Simulation summary

Task: estimate the r2SCAN with HSE06 band edges result for a Cr-for-Si substitution in gamma-N4Si3 (Wyck. 8a, frac. coords. 0.12 0.12 0.12).
Answer: (+2/+1) thermodynamic transition level above the valence band edge 1.10 eV, (+2/+1) thermodynamic transition level below the conduction band edge 3.65 eV, (+1/0) thermodynamic transition level above the valence band edge 1.25 eV, (+1/0) thermodynamic transition level below the conduction band edge 3.50 eV, (0/-1) thermodynamic transition level above the valence band edge 3.35 eV and (0/-1) thermodynamic transition level below the conduction band edge 1.40 eV

Q: What does r2SCAN with HSE06 band edges give for Sn on In's site in In3AlN4 [Cm] (site 2a at 0.49 0 0.49, in equilibrium with the phases into which the crystal would decompose) (remark: Its formation energy is below zero at every Fermi level, so either the crystal takes up this defect in bulk, or a competing phase that would limit it isn't listed)?
A: The ΔH_f (E_F = E_VBM + E_g/2) is -0.84 eV.

Q: What does DFT (r2SCAN) give for AgAu2CaGa2(10-10) [P-3m1] (terminated by CaAg over AuGa)?
A: The work function Φ is 3.10 eV.

Q: What does r2SCAN with HSE06 band edges give for Zn on K's site in K3Zn2F7 [I4/mmm] (site 4e at 0 0 0.18, in the growth that favours it most)?
A: The formation energy at the VBM for charge state +1 is -2.30 eV, the formation energy at the VBM for charge state 0 is 2.54 eV and the formation energy at the VBM for charge state -1 is 6.90 eV.

Q: What does hybrid DFT (HSE06) give for BiITe [P3m1]?
A: The calculated bandgap in the monolayer limit is 2.12 eV.

Q: What does r2SCAN+U give for MgO5V2 [Cmcm]?
A: The E_above_hull is 20 meV per atom and the theoretical density is 3.39 g/cm3.

Task: estimate the hybrid DFT (HSE06) result for BaMnSe3Sr(100) [Pnma] (terminated by Sr over Se, Ba, Se, Mn and Se, from the bulk band edges).
Answer: EA 0.79 eV

Q: What does DFT (r2SCAN) give for a neutral missing F atom in FO12Sr5V3 [P63/m] (F-rich conditions)?
A: The formation energy is 6.39 eV.

Q: What does DFT (r2SCAN) give for the (001) surface of Ba6Si2O [P21/c] (ending in O over 2 Ba)?
A: The work function Φ is 1.99 eV.

Task: estimate the hybrid DFT (HSE06) result for S on O's site next to Ta on Hf's site in monoclinic HfO2 [P21/c] (remark: a level of S_O–Ta_Hf may be missing).
Answer: (+3/+1) thermodynamic transition level above the valence band edge 1.74 eV, (+3/+1) thermodynamic transition level below the conduction band edge 3.94 eV, (+1/0) thermodynamic transition level above the valence band edge 4.31 eV, (+1/0) thermodynamic transition level below the conduction band edge 1.38 eV, (0/-1) thermodynamic transition level above the valence band edge 4.89 eV and (0/-1) thermodynamic transition level below the conduction band edge 0.80 eV

Q: What does DFT (r2SCAN) give for MoO6Ta2 [C2/m]?
A: The calculated band-gap energy is 0.47 eV.

Task: estimate the DFT (r2SCAN) result for the (100) surface of Mg2Zn3SeS4 [I-4m2] (ending in Mg2Zn3SeS4 over Mg2Zn3SeS4).
Answer: occupied surface-state level above the bulk VBM 0.30 eV and mean tensile surface stress (τ_11 + τ_22)/2 0.2 N/m